DFT results

scandium borate (space group C2/c)
functional: HSE
formation enthalpy: -3.2 eV/atom

Hf9Hg5C8 (space group C2/m)
functional: r²SCAN
crystal density: 12.98 g/cm^3
energy relative to the most stable decomposition products: 12 meV per atom
cohesive energy Ec: 6.29 eV/atom
DOS at EF: 0.29 per eV per atom

palladium titanium tin oxide (PdTi8Sn15O48) (space group Cmm2)
functional: HSE
mean atomic volume: 11 Å^3/atom

zinc titanium oxide (Zn2Ti3O8) (space group Pc)
functional: r²SCAN
formation enthalpy: -2.8 eV/atom

MgHfPtZn (space group F-43m), (311) surface
functional: r²SCAN
remark: may be polar
surface energy: 1.5 J/m²

Sc2Hf2ZrN5 (space group I4/mmm)
functional: r²SCAN
crystal density: 8.73 g/cm^3
energy relative to the most stable decomposition products: 28 meV per atom
cohesive energy Ec: 7.10 eV/atom
DOS at EF: 0.23 per eV per atom

(100)-oriented LiBiO4H2 surface (space group C2/c)
functional: r2SCAN+rVV10
ionization energy: 6.7 eV

(105)-oriented intermetallic Cr2Al surface (space group I4/mmm)
functional: r²SCAN
surface energy: 2.3 J/m²